DFT results

| compound | space group | system | method | remark | result |
|---|---|---|---|---|---|
| solution-phase equilibrium CH₂N₅⁻ + [Ru(H₂O)₆]²⁺ ⇌ [Ru(CH₂N₅)(H₂O)₅]⁺ + H₂O (solvent: water) | - | ligand, in any protonation state: 5-aminotetrazolate | LC-ωPBE-D3(BJ)/SMD//B3LYP-D4 with no outer waters | the same calculation in ωB97M-V/SMD missed its lab check; the method's mean absolute error on like measurements is 8.8 log units | log10 of the stability constant at 25 °C 14.3 |
| 0.463 at.% In-substituted Ge (Fd-3m, impurity density 2.0×10²⁰ cm⁻³) | - | periodic charge-neutral doping, pristine r2SCAN lattice constants, SOC not included, using the L-valley conduction band edge | LAK on r²SCAN geometries | not checked against measurements | hole–dopant scattering potential (rms matrix element × cell volume) for states 0.37 Å⁻¹ apart and 0.16 eV from the band edge 130 eV Å³ |
| Si at the Ir(111)/β-Si₃N₄(0001) coincidence interface | - | Γ = 1/1.60 atoms/nm², 25:3 interface supercell, twisted by 30°, Si₃N₄ lattice strained 3.2% and 3.2% | DFT (r2SCAN) | not checked against measurements; an idealized interface, with no sites tried inside the Si3N4; includes a transfer of charge that parted faces wouldn't have | ΔE_seg (free surface) for a solute moving from a bulk Ir substitutional site onto the Si₃N₄ fracture surface, negative if bound 0.53 eV |
| β-Ga2O3 (C2/m) with Zr on 8.33% of the Ga sites (3.2×10²¹ cm⁻³) | - | periodic array of neutral dopants, site beside 6 O, at the undoped r2SCAN lattice, no spin-orbit coupling | HSE06 on r²SCAN geometries | not checked against measurements | scattering potential of the dopant for conduction electrons (product of cell volume and r.m.s. matrix element, wave vector change 0.87 Å⁻¹, 1.74 eV from the band edge) 25 eV Å³ |
| diamond cubic Si | Fd-3m | Cu on Si's site, charge -2, spin 1/2, about Cs symmetry | hybrid DFT (HSE06) | - | total spin population on the Cu atoms 0.22 electrons; total spin population on the Si atoms 0.78 electrons |
| amorphous SiO₂ surface bearing 4.1 OH groups per nm² | - | reaction [C2H3O2]* + AlMe3 → Me* + [C2H3O2]AlMe2 (AlMe3 = trimethylaluminium) at a full inhibitor layer of acetic acid (bound by AcOH + OH* → C2H3O2* + H2O; 3.4 per nm²), less one molecule per cell,, lateral cell area: 1.45 nm² | r²SCAN+rVV10 | not checked against measurements; one patch of a glass that a learned potential made; the slab has a lower form | reaction energy from the separated reactants to the adsorbed products -1.59 eV; ΔE, separated reactants → separated products -1.13 eV |
| amorphous Al₂O₃ bearing 7.2 OH groups per square nanometer | - | F atom (bonded to Al of the surface) of reacted MoF6 (split into F5MoO (with O from the slab, with no bond to the surface) and F (on Al)), θ = 0.90 nm⁻² | r²SCAN ΔSCF on r²SCAN+rVV10 geometries | not checked against measurements; one small patch, and a learned potential made the glass; the surface is metastable, as it has a lower form; includes a rearrangement of the slab; other products may be lower | F 1s BE shift (reference: F attached to Mo in MoF₆ vapor) -3.46 eV; F 1s binding-energy shift excluding final-state relaxation, relative to F bound to Mo in gaseous MoF₆ -3.82 eV; final-state component ΔE_final of the F 1s shift from F bonded to Mo in MoF₆ gas 0.36 eV |
| pristine W(110) | - | reaction [C2H5O]* + HfI4 → I* + [C2H5O]HfI3 at a full inhibitor layer of ethanol (bound by EtOH → C2H5O* + ½ H2; 6.7 per nm²), less one molecule per cell,, lateral cell area: 1.48 nm² | r²SCAN+rVV10 | not checked against measurements; the reference layer relaxed to a lower form; the separated products may be too high | ΔE, separated reactants → separated products -1.17 eV |
| 4H-SiC | P63mc | N on C's site next to interstitial N, 4H polytype, charge 0, Cs symmetry, atom: one of the defect's two N, with 1 N and 2 Si as neighbours | DFT (r2SCAN) | - | Einstein frequency along the stiffest axis (all other atoms fixed) 935 1/cm; middle principal Einstein frequency of the atom with the rest of the lattice held fixed 916 1/cm; lowest vibrational wavenumber from the single-atom partial Hessian (all other atoms frozen) 292 1/cm |
| amorphous mixed oxide of indium, gallium and zinc in the atomic proportions 4:2:3 | - | In atom (bonded to 5 O; to 6 O without the defect; 2.41 Å from the defect) at an O vacancy (charge +2; the missing O was bonded to 2 In, 1 Ga and 1 Zn; nearest metals Zn at 2.0 Å, In at 2.3 Å, In at 2.4 Å, Ga at 2.5 Å and Ga at 2.7 Å) | LAK on r²SCAN geometries | such values missed their lab check, which had only other elements; a learned potential made the glass; the sign means little, as η is near 1 | ¹¹⁵In nuclear quadrupole coupling constant (C_Q) -137 MHz |
| acid–base equilibrium [Au(OH)(H₂O)₃]²⁺ ⇌ H⁺ + [Au(OH)₂(H₂O)₂]⁺ in aqueous medium | - | - | ωB97M-V/SMD//B3LYP-D4 with 12 explicit outer waters plus a DLPNO-CCSD(T) correction found without them | the same calculation in ωB97M-V/SMD missed its lab check; the method's mean absolute error on like measurements is 1.9 log units | acid dissociation exponent at 25 °C -3.1 |
| gaseous MoF3Cl2 | - | name: dichlorotrifluoromolybdenum | PBE0-D3(BJ)//ωB97X-D3(BJ) | not checked against measurements | vertical ionization potential 9.91 eV; adiabatic ionization energy (AIE) 9.55 eV; EA_v 3.08 eV; electron affinity (adiabatic) 3.57 eV; anion VDE 4.00 eV |
| amorphous mixed oxide of indium, gallium and zinc in the atomic proportions 4:1:1 | - | In atom (bonded to 6 O at 2.08 to 2.46 Å), pristine, quenched model 3 | HSE06 on r²SCAN geometries | such values missed their lab check, which had only other elements; a learned potential made the glass | ¹¹⁵In nuclear quadrupole coupling constant (C_Q) -118 MHz |
| lanthanum hexaboride | Pm3̄m | r2SCAN-optimized geometry | hybrid DFT (HSE06) | - | Sharvin conductance per unit area through the (001) plane 0.513 ×10¹⁵ S/m²; Sharvin conductance per unit area through the (110) plane 0.483 ×10¹⁵ S/m²; Sharvin conductance per unit area through the (111) plane 0.485 ×10¹⁵ S/m² |
| short-circuited WN(0001)/GaN(0001)/WN(0001) capacitor with a wurtzite film and W-terminated electrodes | - | 8 cation planes thick, NiAs-type WN strained to fit the film, single domain, at the interface that the polarization points away from | r²SCAN+rVV10 | not checked against measurements; an interface reacted | distance between the film's outermost cation plane and the first electrode plane 2.67 angstrom; vertical buckling in the electrode's terminating layer at the interface 0.03 angstrom; areal charge density σ of the nearer electrode half from Bader analysis 4.66 e/nm²; ⟨q_Bader⟩ of the film's outermost N atoms -1.57 e; z(outermost N) − z(outermost cations) in the film (z pointing outward) 0.85 angstrom |
| gas-phase reaction CH3CH2CH2CH2CH3 → CH3CH2CH2 + C2H5 | - | - | a collision-limit estimate on CCSD(T)//PBE0-D3(BJ) with Lindemann falloff | not checked against measurements | log10(k_max / s⁻¹) at 300 °C in 100 Pa N₂, with k_max an upper bound on the rate constant -12.4 |